tetragonal Fe2Ge3 (iron germanide) (P-4c2, no. 116) by r²SCAN -> computed smallest valence-to-conduction band separation at the same k-point 0.58 eV
monoclinic TlBaVS4 (thallium barium vanadium sulfide) (P2_1/m, no. 11) by HSE06 -> computed smallest valence-to-conduction band separation at the same k-point 2.58 eV, computed electronic band gap E_g with SOC included 2.43 eV, computed smallest direct gap including spin–orbit coupling (SOC) 2.56 eV